Simulation summary

Q: What does r2SCAN ΔSCF on r2SCAN+rVV10 geometries give for an O atom (in O2; bonded to O, and to Si of the surface) of reacted O2 (turned into CH3O2 (with CH3 from the slab, on Si)) on α-cristobalite SiO<sub>2</sub> (101) with a trimethylsiloxy grafting density of 2.4 nm⁻² and a surface OH density of 2.4 nm⁻² (surface coverage 0.61 nm⁻²) (remark: not checked against measurements; one of several forms of this termination; other products may be lower; less sure, as electrons probably drifted into a level that the hole pulls down)?
A: The XPS chemical shift of O 1s vs. O bonded to 2 H in H<sub>2</sub>O(g) is -1.95 eV and the final-state contribution to the O 1s core-level shift relative to O bonded to 2 H in gas-phase H<sub>2</sub>O is -3.03 eV.

Q: What does RPBE ΔSCF on r2SCAN+rVV10 geometries give for a surface Ru atom (bonded to H, 6 Al and 4 Ru; level with the adsorbate-free surface's top heavy atom) beside reacted SiHCl3 (split into Cl2Si (on Ru), H (on Ru) and Cl (on Al and Ru)) on bare RuAl(110) (coverage 1.00 per nm²) (remark: its lab check passed, but had no case like this; other products may be lower)?
A: The Ru 3d5/2 CLS relative to the substrate component is -0.07 eV.